ferroelectric orthorhombic HfO2, N_{O}, charge +2, spin 1/2, on the O site with 3 Hf at a mean 2.10 Å, about C1 symmetry by DD-PBE0 on HSE06 geometries (remark: the electron may be partly the host's own) => summed spin population Σρ(Hf) 0.01 electrons, summed spin population Σρ(N) 0.75 electrons, summed spin population Σρ(O) 0.23 electrons